| Crystal | Symmetry | System | Method | Result |
|---|---|---|---|---|
| Bi2Te3 (bismuth telluride) | - | two-dimensional crystal | HSE06@PBE | E_vac − E_VBM 5.68 eV |
| Pt4GeSi3 | P21 | - | DFT-PBEsol | heat of formation -0.68 eV per atom |